First-principles data

Q: What does RPBE ΔSCF on r2SCAN+rVV10 geometries give for a surface Rh atom (bonded to 9 Rh, and to Ru of the adsorbate; level with the adsorbate-free surface's top heavy atom) beside the adsorbed product of the step Ru(dmbd)(CO)3 → Ru(dmbd)(CO)2* + CO* (dmbd = 2,3-dimethylbutadiene) on clean (111) surface of rhodium (surface coverage 1.01 nm⁻²) (remark: its lab check passed, but had no case like this; the product may have lower forms)?
A: The Rh 3d5/2 core-level binding energy relative to EF (calibrated against one experimental peak) is 306.92 eV and the Rh 3d5/2 chemical shift referenced to the substrate's own Rh 3d5/2 line is -0.30 eV.